Simulation summary

crystal, method, remark, result
SrMoO4(001) [I41/a] on a Si(100) [Fd-3m] substrate, r2SCAN+rVV10, -, work of separation 1.15 J/m²; shortest distance across 1.65 Å; interface dipole -0.67 eV
HfB2(0001) [P6/mmm] on a FePt(101) [P4/mmm] substrate, r2SCAN+rVV10, -, work of separation 4.92 J/m²; shortest distance across 2.59 Å; contact potential 0.04 eV
P63/mmc Ti3Al(10-10) on C2/c Ta2O5(100), r2SCAN+rVV10, this method failed a lab check: work of separation, work of separation 3.23 J/m²
Im-3m Mo(110) on Cmcm Y3Ge4(001), r2SCAN+rVV10, -, work of separation 3.27 J/m²; shortest distance across 2.48 Å; contact potential 0.23 eV